Simulation summary

Mg2CdSe2Te(1 0 0) surface (Cmc21), 13.0 Å thick layer by HSE06 → ionisation energy 6.4 eV
WTe2, S substituting for Te in a sheet, 1 in 24 by PBEsol (remark: doubtful) → ionisation energy 4.8 eV
SrAgBi(1 1 0) surface (F-43m), 12.5 Å thick layer by r²SCAN+D3(BJ) → ionisation energy 3.6 eV
HgSbAs (P3m1), (11-20) surface, 9.9 Å film by r²SCAN+SOC → ionisation energy 4.6 eV